TiSnMoO₇ in P2₁/c; r2SCAN+rVV10; volume 11.5 Å³/atom
PdSiSe in Pca2₁; r2SCAN+rVV10; density 6.68 g/cm³; energy above competing phases 120 meV/atom; cohesive energy 4.46 eV/atom
Ti₂HgCdB₃ in P-3m1; r2SCAN+rVV10; volume 12.7 Å³/atom
Ba₂U₂O₇ in Fd-3m; DFT (r2SCAN); largest atomic moment 0.91 μB; magnetisation 0.00 T; lead of parallel spins over the best other order -6 meV per magnetic atom